DFT results

formula, symmetry, system, theory, remark, E_form [eV per atom]
AuNiPtZn, #123, 1/1 SL, DFT (r2SCAN), -, -0.24
GaLaNPt, #129, -, WC, doubtful: it includes the strain energy of another functional's geometry, -1.01
FeMnNb, #74, -, PET-OMat-S (machine-learned potential), -, -0.15
Mo2Se4Te4TiV, #156, 1/1 SL, rSCAN, doubtful: it includes the strain energy of another functional's geometry, -0.63
B4SbAsP2, Pm, 1 + 1 superlattice, RPA@r²SCAN, -, -0.14
CsGaKPb2Tl, #25, 1/1 SL, r²SCAN+D3(BJ), doubtful: it includes the strain energy of another functional's geometry, -0.18
Co2HfMn2Zn, #115, 2/2 SL, DFT (r2SCAN), doubtful, -0.08
Li2NbO4Ta, #187, 1/1 SL, RPA@r²SCAN, -, -2.57
CoNi3S2Se2, #35, 1/1 SL, PET-OMat-S (machine-learned potential), -, -0.31
C3N6Sc2, #12, -, optB88-vdW, doubtful: it includes the strain energy of another functional's geometry, -0.85
Co4CuMnSn2, #123, 1/1 SL, DFT-PBEsol, -, 0.04
BaHMgP, #156, -, DFT-PBEsol, -, -0.83